Within DFT-r2SCAN, SiN2 in Pa-3, no. 205 is found to have a strain at the best match to Si(111) that keeps its symmetry of 6.2 %, a smallest cell that fits Si(111) within 2% of 244 Å², a strain at the best simple match to Si(111) that keeps its symmetry of 6.2 % and a strain at the best simple match to Si(111) of 6.2 %. Within DFT-r2SCAN, AgBC4N4 in P-43m is found to have a strain at the best match to Si(111) that keeps its symmetry of 5.2 %, a smallest cell that fits Si(111) within 2% of 167 Å², a strain at the best simple match to Si(111) that keeps its symmetry of 5.2 % and a strain at the best simple match to Si(111) of 5.2 %.